Calculated properties

[r2SCAN+rVV10] La6Sn2AsSe3 (C2/m): interband ε2 (0.5 eV) = 6.0, interband ε2 (0.75 eV) = 8.8, interband ε2 (1 eV) = 12, interband ε2 (1.25 eV) = 12, interband ε2 (1.5 eV) = 9.9, interband ε2 (2 eV) = 7.3
[r2SCAN] tetragonal TiNiPdZn (I-4m2): interband ε2 (0.5 eV) = 58, interband ε2 (0.75 eV) = 38, interband ε2 (1 eV) = 30, interband ε2 (1.25 eV) = 28, interband ε2 (1.5 eV) = 29, interband ε2 (2 eV) = 25